Calculated properties

compound; symmetry; functional; remark; harmonic average of the effective mass of holes over crystal directions [mₑ]
Ag2TaPO6; C2/m; DFT (PBEsol); doubtful; 6.623